La₂O₃(0001) (hexagonal, hydroxylated, 10.0 OH/nm²), C atom (bonded to H and 2 C) of intact adsorbed hexafluoroacetylacetone (enol), adsorbate coverage of 0.83 per nm² by r2SCAN ΔSCF on r2SCAN+rVV10 geometries (remark: not checked against measurements; one of several forms of this termination; the surface is metastable, as it has a lower form; a bond of the surface opens) -> initial-state part of the C 1s shift (relative to C bonded to H and 2 C in gaseous Hhfac) -2.61 eV
adsorbate-free Cu(111), C atom (bonded to 3 H and N; one of 6 alike) of intact adsorbed As(NMe2)3, adsorbate coverage of 1.14 per nm² by r2SCAN ΔSCF on r2SCAN+rVV10 geometries (remark: not checked against measurements) -> initial-state part of the C 1s shift (relative to C bonded to 3 H and N in gaseous As(NMe2)3, after adding the adsorbate-free surface's work function) 1.67 eV
wurtzite (B4) ZnO with a bare (101̄0) surface, C atom (in C2H3O2; bonded to 2 O and C) of reacted acetic acid (split into C2H3O2 (on Zn) and H (on O)), adsorbate coverage of 0.75 per nm² by r2SCAN ΔSCF on r2SCAN+rVV10 geometries (remark: not checked against measurements; other products may be lower) -> initial-state part of the C 1s shift (relative to C bonded to 2 O and C in gaseous AcOH) 0.27 eV
clean Ge(100)-p(2×2) surface with asymmetric dimers, C atom (bonded to O and Co; one of 2 alike) of intact adsorbed CoCp(CO)2, adsorbate coverage of 0.78 per nm² by r2SCAN ΔSCF on r2SCAN+rVV10 geometries (remark: not checked against measurements) -> initial-state part of the C 1s shift (relative to C bonded to O and Co in gaseous CoCp(CO)2) 1.72 eV